Simulation summary

P63/mmc Cd(10-10) on F-43m LiZnN(110) was studied in r2SCAN+rVV10 with HSE06 band edges (remark: this method failed a lab check: a barrier's change between two metals on one substrate), where its electron barrier height equals 0.587 eV and its hole barrier height equals 1.31 eV.
PtSe2(0001) (P-3m1) on top of Ca4As2O(001) (I4/mmm) was studied in r2SCAN+rVV10 with HSE06 band edges (remark: this method failed a lab check: a barrier's change between two metals on one substrate), where its electron barrier height equals 1.47 eV and its hole barrier height equals 0.393 eV.
Ir(110) (Fm-3m) on top of InS(100) (Pnnm) was studied in r2SCAN+rVV10 with HSE06 band edges (remark: this method failed a lab check: a barrier's change between two metals on one substrate), where its electron barrier height equals 0.341 eV and its hole barrier height equals 1.55 eV.
Within r2SCAN with HSE06 band edges, the TiSi/Si(100) interface (remark: this method failed a lab check: a barrier's change between two nitrides or other such compounds on Si or Ge) is found to have an electron barrier height of 0.472 eV and a hole barrier height of 0.646 eV.
Zr(10-11) (P6_3/mmc) on top of MnPS3(001) (C2/m) was studied in r2SCAN+rVV10 with HSE06 band edges (remark: this method failed a lab check: a barrier's change between two metals on one substrate), where its electron barrier height equals 0.912 eV and its hole barrier height equals 2.07 eV.
Within r2SCAN+rVV10 with HSE06 band edges, V6C5(0001) (P3_112) on top of CsH(110) (Fm-3m), lattice match 2 (remark: this method failed a lab check: a barrier's change between two metals on one substrate) is found to have an electron barrier height of 0.713 eV and a hole barrier height of 2.51 eV.
Within r2SCAN+rVV10 with HSE06 band edges, NbTe4(110) (P4/mcc) on top of Ca3SiO(100) (Pnma) (remark: this method failed a lab check: a barrier's change between two metals on one substrate) is found to have an electron barrier height of 0.817 eV and a hole barrier height of -0.264 eV.
a-Sc0.6Al0.4O0.91N0.39/GaN was studied in r2SCAN with hybrid band edges (remark: a learned potential made the glass; this method failed a lab check: barrier for electrons), where its conduction band step from GaN to Sc0.6Al0.4O0.91N0.39 equals 1.58 eV.
Within r2SCAN+rVV10 with HSE06 band edges, Ti5Si3(0001) (P6_3/mcm) on top of Ge2Sb2Te5(0001) (P-3m1) (remark: this method failed a lab check: a barrier's change between two metals on one substrate) is found to have an electron barrier height of 0.0367 eV and a hole barrier height of 0.296 eV.
Within r2SCAN+rVV10 with HSE06 band edges, Co2AlSi2(01-11) (P-3m1) on top of InGaSb2(100) (P-4m2) [zincblende (110)] (remark: this method failed a lab check: a barrier's change between two metals on one substrate) is found to have an electron barrier height of 0.0657 eV and a hole barrier height of 0.0468 eV.
LaNi2(110) (Fd-3m) on top of NaInSe2(01-12) (R-3m) was studied in r2SCAN+rVV10 with HSE06 band edges (remark: this method failed a lab check: a barrier's change between two metals on one substrate), where its electron barrier height equals -0.0942 eV and its hole barrier height equals 1.88 eV.
GaSe monolayer on an In(001) electrode was studied in r2SCAN+rVV10 with HSE06 band edges (remark: this method failed a lab check: a barrier's change between two contacts, against spectra), where its electron barrier height equals 0.695 eV and its hole barrier height equals 2.29 eV.